| Crystal | Case | Method | Remark | Result |
|---|---|---|---|---|
| reaction Ru(EtCp)(dmpd)* → Ru(EtCp)* + dmpd* on Ru(0001) precovered with 0.6 dmpd per nm² | 1.59 nm² cell, dmpd: 2,4-dimethylpentadienyl | harmonic transition-state theory on r2SCAN+rVV10//rev-vdW-DF2 | the same calculation in rev-vdW-DF2 missed its lab check on clean surfaces' barriers; the path may rise further; only an estimate, as no saddle converged; may be too fast, as any rise to the separated fragments isn't counted; further bonds break past the saddle | log₁₀ of the forward rate constant k_f (s⁻¹) at 200 °C 3.2; log₁₀ of the forward rate constant k_f (s⁻¹) at 300 °C 4.7; log₁₀ of the forward rate constant k_f (s⁻¹) at 400 °C 5.7 |
| the reaction CH3O* → CH3* + O* on Mo(321) | - | harmonic transition-state theory on rev-vdW-DF2 | this method missed its lab check on barriers | log₁₀ of the forward rate constant k_f (s⁻¹) at 200 °C 0.2; log₁₀ of the forward rate constant k_f (s⁻¹) at 300 °C 2.5; log₁₀ of the forward rate constant k_f (s⁻¹) at 400 °C 4.1; log10 of the backward rate constant in site⁻¹ s⁻¹ at 300 °C and unit coverages -10.1 |
| the reaction C2H2* + O* → CHC* + OH* on Ir(211) | - | harmonic transition-state theory on RPBE//rev-vdW-DF2 | - | log10 of the forward rate constant in s⁻¹ at 200 °C, per site at unit coverages -6.7; log10 of the forward rate constant in s⁻¹ at 300 °C, per site at unit coverages -3.2; log10 of the forward rate constant in s⁻¹ at 400 °C, per site at unit coverages -0.7; log10 of the backward rate constant in site⁻¹ s⁻¹ at 300 °C and unit coverages -4.6 |